Calculated properties

GGA-PBEsol run on (1 0 0) SrAu5Zn surface (I-4m2), 3.6 Å thick layer finished: density of states within about 0.2 eV of the Fermi energy = 0.358 states/eV per atom
AM05 run on InSn5, thin film exposing the (010) face, film thickness ca. 14 Å, Miller indices {110} referred to the underlying tetragonal lattice finished: density of states within about 0.2 eV of the Fermi energy = 0.478 states/eV per atom
r2SCAN meta-GGA run on ThAu2In, (110) film, about 12 Å thick, with Ag for the outermost Au finished: density of states within about 0.2 eV of the Fermi energy = 0.507 states/eV per atom
HSE06 hybrid DFT run on vanadium trioxide (V2O3) (C2/m), (1 0 0) face, 9.9 Å thick layer finished: density of states within about 0.2 eV of the Fermi energy = 0.183 states/eV per atom
HSE06 hybrid DFT run on Y6GaSn2 (P-62m) finished: density of states within about 0.2 eV of the Fermi energy = 0.999 states/eV per atom
GGA-PBEsol run on BaAg2BiAs (P4/nmm), (100) surface, 7.0 Å film (remark: doubtful) finished: density of states within about 0.2 eV of the Fermi energy = 0.592 states/eV per atom
r2SCAN meta-GGA run on Hf5TaRu6 (Immm), (001) surface, 13.6 Å film (remark: doubtful) finished: density of states within about 0.2 eV of the Fermi energy = 0.494 states/eV per atom
GGA-PBEsol run on TiMo (Pmmn), (010) surface, 4.4 Å film finished: density of states within about 0.2 eV of the Fermi energy = 1.423 states/eV per atom
HSE06 hybrid DFT run on Zr2NiZn3, (10-10) film, about 9 Å thick (on the ordered crystal's own axes), with Hg for the outermost Zn finished: density of states within about 0.2 eV of the Fermi energy = 0.507 states/eV per atom, spin polarization around the Fermi energy = 2.34 %, max. atomic spin moment ms = 0.819 μB
DFT-LDA run on (0 0 1) Ba2IrO4 surface (I4/mmm), 13.2 Å thick layer finished: density of states within about 0.2 eV of the Fermi energy = 0.549 states/eV per atom
r²SCAN+SOC run on TiNb2Ga2 (P4/mbm), (101) surface, 12.4 Å film finished: density of states within about 0.2 eV of the Fermi energy = 0.714 states/eV per atom
GGA-PBEsol run on IrCuZnGa (I-4m2), (100) surface, 5.7 Å film (remark: doubtful) finished: density of states within about 0.2 eV of the Fermi energy = 0.432 states/eV per atom
r2SCAN meta-GGA run on (1 0 0) LaAu2ZnAl surface (I-4m2), 8.4 Å thick layer finished: density of states within about 0.2 eV of the Fermi energy = 0.668 states/eV per atom
DFT-LDA run on Hf3ZrRh2 (P4/mmm) finished: density of states within about 0.2 eV of the Fermi energy = 0.804 states/eV per atom
HSE06 hybrid DFT run on YScIrNi (F-43m), (110) surface, 4.6 Å film finished: density of states within about 0.2 eV of the Fermi energy = 0.622 states/eV per atom
r2SCAN meta-GGA run on RhCo3Pt (R3m), (11-20) surface, 6.5 Å film finished: density of states within about 0.2 eV of the Fermi energy = 0.871 states/eV per atom, spin polarization around the Fermi energy = -47.07 %, max. atomic spin moment ms = 2.174 μB